Calculated properties

At the hybrid DFT (HSE06) level, monoclinic FeSi2O6 (C2/c, No. 15) (carriers: electrons) (remark: or more, without spin-orbit coupling) shows an electron mass in HSE06, in the heaviest direction of 50 mₑ.